Crystal  Symmetry  System  Theory  Remark  Result
monoclinic arsenic telluride  -  Cl interstitial  r²SCAN+rVV10  this charge state isn't settled  distance from the Cl atom to its nearest neighbour, Te (charge +1) 2.48 Å; distance from the Cl atom to its nearest neighbour, Te (charge -1) 2.98 Å
trigonal tellurium  P3121, trigonal  substitutional Cl impurity  HSE06  -  distance from the Cl atom to its nearest neighbour, Te (charge +1) 2.70 Å; displacement of the Cl atom from the lattice site (charge +1) 0.72 Å; distance from the Cl atom to its nearest neighbour, Te (charge 0) 2.50 Å; displacement of the Cl atom from the lattice site (charge 0) 0.66 Å; distance from the Cl atom to its nearest neighbour, Te (charge -1) 2.47 Å; displacement of the Cl atom from the lattice site (charge -1) 0.81 Å